{"formula": "the reaction SiH2N(C(CH3)(NCH3))(CH3)* → SiHN(C(CH3)(NCH3))(CH3)* + H* on Rh(111)", "xc": "harmonic transition-state theory on optB88-vdW//rev-vdW-DF2", "remark": "the same calculation in rev-vdW-DF2 missed its lab check on barriers; no saddle was found on the path; a reactant or product has no intact minimum", "log10 kb (s⁻¹ per site, unit coverages) at 300 °C": 11.2}
{"formula": "conversion of surface-bound Sc(C5H5)2Cl and Al(CH3)3 into surface-bound Sc(C5H5)2 and Al(CH3)3Cl on the Al3Sc(111) slab with mixed Al/Sc termination", "xc": "harmonic transition-state theory on optB88-vdW//rev-vdW-DF2", "remark": "the same calculation in rev-vdW-DF2 missed its lab check on barriers; an adsorbate has partly split; a lower path, on which other bonds change too, may exist; only an estimate, as no saddle converged", "log10 kb (s⁻¹ per site, unit coverages) at 300 °C": 11.2}
{"formula": "reaction TiCpCl2* + AlH(CH3)2Cl* → Ti(CH3)CpCl2* + AlH(CH3)Cl* on Al-terminated γ-TiAl(110)", "xc": "harmonic transition-state theory on optB88-vdW//rev-vdW-DF2", "remark": "the same calculation in rev-vdW-DF2 missed its lab check on barriers; the barrier may be far too high, as the path may not begin at the reactant's lowest pose; only an estimate, as no saddle converged; further bonds break past the saddle", "log10 kb (s⁻¹ per site, unit coverages) at 300 °C": 4.8}
{"formula": "decomposition of SiCl4* to SiCl3* + Cl* over silicon-terminated tetragonal MoSi2(112) with preadsorbed nitrogen (7.3 atoms/nm²)", "case": "surface cell area 1.24 nm²", "xc": "harmonic transition-state theory on r2SCAN+rVV10//rev-vdW-DF2", "remark": "the same calculation in rev-vdW-DF2 missed its lab check on clean surfaces' barriers; the surface itself rearranges; the layer rearranges into a lower form than its reference; the layer has a lower arrangement that the search missed; may include a further rebuilding of the surface", "log10 kb (s⁻¹ per site, unit coverages) at 300 °C": -3.4}